Simulation summary

Crystal & Case & Method & Remark & Initial-state contribution to the Ga 1s binding energy shift from the average over Ga atoms in the defect-free film [eV] & Initial-state Ga 1s core-level binding energy shift relative to the same atom in the defect-free structure [eV] \\
\hline
amorphous Ga2O3 & Ga atom (bonded to 4 O; 3.17 Å from the defect) at an O vacancy (charge 0; the missing O was bonded to 3 Ga; nearest metals Ga at 1.5 Å, Ga at 1.6 Å, Ga at 2.1 Å, Ga at 3.2 Å and Ga at 3.4 Å) & r2SCAN & not checked against measurements; a learned potential made the glass; with the core hole its sign may differ & 0.06 & 0.11 \\
amorphous oxide of In and Ga in the atomic ratio 1:2 & Ga atom (bonded to 4 O and 1 H; to 5 O without the defect; 1.72 Å from the defect) at an O vacancy with one H 3.6 Å away (charge -1; as H on metal; the missing O was bonded to 1 In and 2 Ga; the metals nearest to the vacant site are In at 1.5 Å, Ga at 1.7 Å, In at 2.5 Å, Ga at 3.0 Å and Ga at 3.3 Å) & r2SCAN & not checked against measurements; a learned potential made the glass; metals trap two of the electrons, and in HSE06 such forms are almost never as stable as charge +1; without the cell's charged background, about 0.2 eV higher per unit of positive charge; with the core hole its sign may differ & 0.06 & 0.41 \\
amorphous oxide of In and Ga in the atomic ratio 1:5 & Ga atom (bonded to 5 O; 3.62 Å from the defect) at an O vacancy holding two H (charge 0; as two H on metals; the missing O was bonded to 3 Ga; nearest metals Ga at 2.0 Å, Ga at 2.1 Å, Ga at 2.5 Å, Ga at 3.4 Å and In at 3.5 Å) & r2SCAN & not checked against measurements; a learned potential made the glass; with the core hole its sign may differ & -0.37 & -0.05 \\
non-crystalline In–Ga–Zn oxide with [In]:[Ga]:[Zn] = 1:2:1 & Ga atom (neighbours O at 1.82, 1.83 and 1.87 Å; H at 1.65 Å; nearest metal Ga at 3.07 Å; 1.65 Å from the defect) at interstitial H (charge -1; as H on metal; nearest metals Ga at 1.7 Å, In at 2.1 Å, Zn at 3.5 Å, Ga at 3.6 Å and Ga at 3.8 Å) & r2SCAN & not checked against measurements; a learned potential made the glass; usually not the lowest form at this charge; includes a lasting rearrangement of the glass; without the cell's charged background, about 0.2 eV higher per unit of positive charge; with the core hole its sign may differ & -0.10 & -0.20 \\
amorphous oxide of Ga and Zn in the atomic ratio 5:1 & Ga atom (bonded to 5 O; 2.11 Å from the defect) at an O vacancy holding one H (charge +1; as H on metal; the missing O was bonded to 3 Ga and 1 Zn; nearest metals Ga at 1.7 Å, Ga at 2.1 Å, Ga at 2.3 Å, Zn at 2.8 Å and Ga at 3.5 Å) & r2SCAN & not checked against measurements; a learned potential made the glass; without the cell's charged background, about 0.2 eV higher per unit of positive charge; with the core hole its sign may differ & 0.56 & 0.47 \\
amorphous oxide of Ga and Zn in the atomic ratio 1:1 & Ga atom (bonded to 4 O; 3.98 Å from the defect) at interstitial H (charge +1; as a hydroxyl; nearest metals Zn at 2.4 Å, Ga at 2.4 Å, Zn at 2.4 Å, Ga at 2.6 Å and Zn at 3.0 Å) & r2SCAN & not checked against measurements; a learned potential made the glass; without the cell's charged background, about 0.2 eV higher per unit of positive charge; with the core hole its sign may differ & 0.06 & 0.27 \\
non-crystalline In–Ga–Zn oxide with [In]:[Ga]:[Zn] = 1:4:1 & Ga atom (bonded to 5 O; 3.65 Å from the defect) at an O vacancy (charge 0; the missing O was bonded to 3 Ga; nearest metals Ga at 1.5 Å, Ga at 1.7 Å, Ga at 2.5 Å, Ga at 3.3 Å and Ga at 3.5 Å) & r2SCAN & not checked against measurements; a learned potential made the glass; with the core hole its sign may differ & -0.51 & -0.07 \\
non-crystalline In–Ga–Zn oxide with [In]:[Ga]:[Zn] = 2:1:3 & Ga atom (bonded to 5 O; 2.91 Å from the defect) at an O vacancy (charge 0; the missing O was bonded to 2 In and 1 Zn; nearest metals Zn at 1.3 Å, In at 2.1 Å, In at 2.2 Å, Ga at 2.9 Å and Ga at 3.0 Å) & r2SCAN & not checked against measurements; a learned potential made the glass; with the core hole its sign may differ & 0.34 & -0.02 \\
amorphous oxide of Ga and Zn in the atomic ratio 2:1 & Ga atom (bonded to 4 O; 3.79 Å from the defect) at an O vacancy (charge +2; the missing O was bonded to 2 Ga and 1 Zn; nearest metals Zn at 2.2 Å, Ga at 2.7 Å, Ga at 3.3 Å, Ga at 3.5 Å and Zn at 3.5 Å) & r2SCAN & not checked against measurements; a learned potential made the glass; without the cell's charged background, about 0.2 eV higher per unit of positive charge; with the core hole its sign may differ & 0.07 & 0.45 \\
non-crystalline In–Ga–Zn oxide with [In]:[Ga]:[Zn] = 2:3:1 & Ga atom (neighbours O at 1.88, 1.95, 1.97 and 2.03 Å; H at 1.58 Å; nearest metal Ga at 2.99 Å; 1.58 Å from the defect) at an O vacancy holding two H (charge 0; as two H on metals; the missing O was bonded to 1 In, 2 Ga and 1 Zn; nearest metals Ga at 2.0 Å, Ga at 2.2 Å, In at 2.3 Å, Zn at 2.8 Å and Ga at 3.4 Å) & r2SCAN & not checked against measurements; a learned potential made the glass; with the core hole its sign may differ & -0.22 & -0.46 \\
non-crystalline In–Ga–Zn oxide with [In]:[Ga]:[Zn] = 2:1:2 & Ga atom (bonded to 5 O; 3.56 Å from the defect) at an O vacancy holding two H (charge 0; as two H on metals; the missing O was bonded to 2 In and 1 Zn; nearest metals Zn at 2.0 Å, In at 2.1 Å, Zn at 2.9 Å, In at 3.1 Å and Zn at 3.4 Å) & r2SCAN & not checked against measurements; a learned potential made the glass; includes a lasting rearrangement of the glass; with the core hole its sign may differ & -0.08 & 0.07 \\